DFT results

## PdCu2In (P4/mmm), Fe substituting for Cu, 1 in 16
GAM results
density of states within about 0.4 eV of the Fermi level: 0.427 states/eV per atom
spin polarisation near the Fermi level: -14.09 %
net spin moment of the cell: 2.581 μB
largest spin moment on one atom: 3.050 μB